Computed values

trigonal SrAt2 (#164); r2SCAN+rVV10; first-neighbor distance r(Sr–At): 3.37 Å